Calculated properties

- Zn3InAlSe6 (R3), +3% biaxial strain in the (0001) plane: DFT (LDA) effective mass of electrons 0.11 m₀
- Ga2Al4N3P3 (P3m1): vdW-DF enthalpy of formation -0.71 eV per atom
- Cd3Mg2Se4Te (R3m): PET-OMAD-S+D3(BJ) (machine-learned potential) V/N 27.6 Å³ per atom
- W4NbMo5 (P4/mmm), on the lattice of Ta4NbMo5: DFT (r2SCAN) (remark: doubtful) D(E) averaged from about 0.2 eV below to about 0.2 eV above E_F 0.561 states/eV per atom
- AlGa3P2As2 (Cm): DFT (r2SCAN) computed minimum vertical band gap 1.722 eV
- A15 V3Au (Pm-3n), -2% uniaxial strain along [110]: hybrid DFT (HSE06) computed band gap 0.00 eV [expt.: unstrained V3Au (A15, Pm-3n): band gap = 0 eV (a metal, no gap)]
- VMnGa (I4mm): WC D(E) averaged from about 0.2 eV below to about 0.2 eV above E_F 1.035 states/eV per atom, mean Fermi speed 2.124 10⁵ m/s
- SrBi2O6 (P-31m): MS-PBEl computed minimum vertical band gap 1.703 eV
- CaTiN2O8 (P-3): DFT (r2SCAN) Debye temperature from elastic wave velocities 590.8 K
- CoPdSn6 (R-3), on the lattice of CoCuSn6: optPBE-vdW D(E) averaged from about 0.2 eV below to about 0.2 eV above E_F 0.673 states/eV per atom
- Fr4MgP2 (R-3m): DFT (r2SCAN) enthalpy of formation -0.39 eV per atom
- Sc3O (R-3c): SevenNet-l3i5 (machine-learned potential) enthalpy of formation -1.62 eV per atom
- PdSnTeSe3 (P2_1), +2% uniaxial strain along [010], other dimensions held: DFT (r2SCAN) total energy per atom referenced to zero strain 2.605 meV atom⁻¹, σ_uniaxial (tensile > 0) 1.543 GPa
- KReF6 (Fm-3m), +3% uniaxial strain along [110]: DFT-PBEsol computed band gap 0.00 eV
- cadmium selenide (R-3m): r2SCAN+D3(BJ) computed band gap 0.80 eV [expt.: CdSe (phase not stated): band gap = 1.7 eV (bulk macrocrystals)]
- bismuth oxide (P-42_1c), +1% uniaxial strain along [110], other dimensions held: hybrid DFT (HSE06) average nearest-neighbour interatomic distance 2.102 Å, shortest O–neighbor distance in the first coordination shell 2.098 Å, d_max from O to its first coordination shell 2.360 Å
- BaAlO3 (Pm-3m), on the lattice of BaInO3: DFT (LDA) bulk elastic modulus 52 GPa
- Ge3SeTe2 (Immm): r2SCAN0 computed minimum vertical band gap 0.792 eV
- SnSTe (Pmna): hybrid DFT (HSE06) (remark: doubtful: a label or description may not fit the structure that was computed) D(E) averaged from about 0.4 eV below to about 0.4 eV above E_F 0.093 states/eV per atom
- Fe2NiSn (P4/mmm): DFT (r2SCAN) lowest zone-centre optic mode frequency (negative when imaginary) 130.4 1/cm
- LiAu2 (Fd-3m): DFT-PBEsol (remark: doubtful) average distance from the Au site to its 6 nearest neighbors 2.709 Å
- CsInI3 (R-3): SevenNet-l3i5 (machine-learned potential) (remark: without LO-TO splitting) highest Γ-point phonon frequency 105 1/cm
- CaNiO2 (P4/mmm): WC V/N 11.2 Å³ per atom
- thallium lead trichloride (Pnma): hybrid DFT (HSE06) computed band gap 3.74 eV
- Sc2In2P3F3 (C2), -3% uniaxial strain along [010]: evGW0@r2SCAN computed band gap 1.40 eV
- Ti2Fe3Al (P4/mmm): optB88-vdW D(E) averaged from about 0.2 eV below to about 0.2 eV above E_F 0.909 states/eV per atom
- Y4Si5Ge3 (C2): DFT-PBEsol enthalpy of formation -0.60 eV per atom
- MgCoIrSn (F-43m), +3% biaxial strain in the (110) plane: DFT-PBEsol density ρ 10.69 g cm⁻³, average nearest-neighbour interatomic distance 2.654 Å, shortest Ir–neighbor distance in the first coordination shell 2.669 Å, d_max from Ir to its first coordination shell 2.752 Å, strain along the (110) plane normal -2.478 %
- BeSnPBi (Cc): DFT-PBEsol lowest zone-centre optic mode frequency (negative when imaginary) 51.12 1/cm
- In5P2Sb3 (Immm): PET-MAD-S 1.6 (machine-learned potential) (remark: without LO-TO splitting) highest Γ-point phonon frequency 216 1/cm
- Mo3Ni5 (Pmm2): AM05 computed band gap 0.00 eV
- CsGeO6Cl (P312), -0.8% uniaxial strain along [11-20]: DFT-PBEsol total energy per atom referenced to zero strain 0.488 meV atom⁻¹, σ_uniaxial (tensile > 0) -1.135 GPa